When CsZnP₃O₉ (space group R3, No. 146) is calculated with r2SCAN, the Vzz at the Cs nucleus is -16.2 ×10²¹ V/m², the asymmetry parameter of the electric field gradient at Cs is 0.00, the modulus of the cesium nuclear quadrupole coupling e²Qq/h is 1.34 MHz, the maximum cesium nuclear quadrupole resonance (NQR) frequency is 0.287 MHz, the Vzz at the Zn nucleus is 1.25 ×10²¹ V/m² and the asymmetry parameter of the electric field gradient at Zn is 0.00.

We ran r²SCAN+rVV10 on Sr₂P₇I (space group P2₁3, No. 198) and found that its me* (DOS) is 7.9 m0, its CB effective density of states at 300 K is 5.6e+20 cm^-3, its energy offset of the second conduction band from the first is 0.00 eV, its hole mass is 2.9 m0, its density of states effective mass of holes is 6.2 m0 and its effective DOS Nv (T = 300 K) is 3.8e+20 cm^-3.

We ran r²SCAN+rVV10 on Cs₂NaAlSb₂ (space group Ibam, No. 72) and found that its elastic stiffness constant C44 is 5.1 GPa, its elastic stiffness constant C55 is 16.2 GPa and its elastic stiffness constant C66 is 4.8 GPa.

We ran HSE06 on Hg₃ZrSe₂Br₆ (space group P2₁/c, No. 14) and found that its computed E_gap is 3.04 eV.

When Ti8AlSb2 (space group C2/m) is calculated with r2SCAN, the mean Ti Bader volume is 14.8 Å^3, the mean Al Bader volume is 21.6 Å^3 and the mean Sb Bader volume is 29.5 Å^3.

We ran r²SCAN shifted to the HSE06 gap on RbSb(AsO₄)₂ (space group P3̄, No. 147) and found that its optical absorption edge at 1 μm⁻¹ (direct transitions only) is 4.93 eV, its computed offset of the absorption onset above the band gap is 0.51 eV, its optical absorption edge at 10 μm⁻¹ (direct transitions only) is 5.57 eV, its direct absorption coefficient at 589 nm is 0.00 per μm and its limiting efficiency of a 0.5-micrometre-thick solar cell based on the direct absorption spectrum is 0.0 %.

We ran r2SCAN on V5MnRu4 (space group P4/mmm) and found that its bulk modulus B is 195 GPa.

When SrZnIn3 (space group Cmcm) is calculated with r2SCAN, the interband contribution to ε2 at 0.5 eV is 27, the interband contribution to ε2 at 0.75 eV is 23, the interband contribution to ε2 at 1 eV is 19, the interband contribution to ε2 at 1.25 eV is 24, the interband contribution to ε2 at 1.5 eV is 35 and the interband contribution to ε2 at 2 eV is 23.